Cs2TaTe3O12 (R-3m, #166) was studied in DFT-r2SCAN, where its nearest neighbours (Te–O) equals 1.93 Å, its nearest neighbours (Ta–O) equals 1.98 Å and its nearest neighbours (Cs–O) equals 3.19 Å.
K3CeBi3Se8 (R-3m, #166) was studied in r2SCAN+rVV10, where its nearest neighbours (Ce–Se) equals 2.87 Å, its nearest neighbours (Bi–Se) equals 2.94 Å and its nearest neighbours (K–Se) equals 3.28 Å.
Within DFT-r2SCAN, Sc2MgPd3 (P-3m1, #164) is found to have a nearest neighbours (Mg–Pd) of 2.77 Å and a nearest neighbours (Sc–Pd) of 2.77 Å.
YbPuSi2O7 (C2, #5) was studied in DFT-r2SCAN, where its nearest neighbours (Si–O) equals 1.62 Å, its nearest neighbours (Yb–O) equals 2.25 Å and its nearest neighbours (Pu–O) equals 2.28 Å.
Sr2Zn5Ga3 (P-4m2, #115) was studied in DFT-r2SCAN, where its nearest neighbours (Zn–Ga) equals 2.55 Å, its nearest neighbours (Zn–Zn) equals 2.55 Å, its nearest neighbours (Ga–Ga) equals 2.61 Å and its nearest neighbours (Sr–Ga) equals 3.31 Å.
LaGaSn2 (P4/mmm) was studied in DFT-r2SCAN, where its nearest neighbours (La–Ga) equals 3.26 Å and its nearest neighbours (Sn–Sn) equals 3.26 Å.
Within DFT-r2SCAN, Y3Al11 (Immm, #71) is found to have a nearest neighbours (Al–Al) of 2.58 Å and a nearest neighbours (Y–Al) of 3.12 Å.
Within DFT-r2SCAN, NbNiCuIn (F-43m, #216) is found to have a nearest neighbours (Nb–Cu) of 2.68 Å, a nearest neighbours (Nb–Ni) of 2.68 Å and a nearest neighbours (Ni–In) of 2.68 Å.